* CoSi [P2₁3], B20 structure, [111] uniaxial tensile loading, lateral stresses relaxed to zero: RPBE (remark: the same calculation in r2SCAN missed its lab check) tensile σ_ideal (first true-stress peak) 28.0 GPa
* reaction Sc(acac)3* + H* → Sc(acac)2* + Hacac* on Sc/Si-terminated ScSi(010) (axes c < a < b), Hacac: acetylacetone (enol), acac: acetylacetonate: optB88-vdW//rev-vdW-DF2 (remark: this method puts whole depositions too far uphill) reaction energy at infinite separation of the adsorbed species 0.04 eV
* a 6-atom Nb cluster on bare Si(100), with buckled dimers (p(2×2)), lowest form found, unreacted with the surface: HSE06+D3(BJ)//r²SCAN+rVV10 (remark: the same calculation in r2SCAN+rVV10 missed its lab check; an atom lies within the surface; the intact adatom is only metastable; rests on an intact structure that is metastable against reacting with the surface; the flat form isn't level) cluster binding energy per atom vs. separated adatoms on the surface (positive = bound) 0.71 eV
* substitutional Al–S vacancy complex, with Al at the W site, in freestanding monolayer 2H-WS₂: HSE06 largest stable q (signed) 1 e, most negative thermodynamically stable charge -1 e